Simulation summary

gamma′-Cu3Al(001) surface, 9.1 Å film; LDA; electron work function 4.7 eV
SrCu2O3(100) surface in Cmmm, 9.8 Å film; PBEsol; electron work function 4.3 eV
Pb3GeSn2 in Imm2, (010) surface, 7.0 Å film; PBEsol; electron work function 4.5 eV
B20 CoGe(001) surface, 11.6 Å film; optB86b-vdW; electron work function 4.7 eV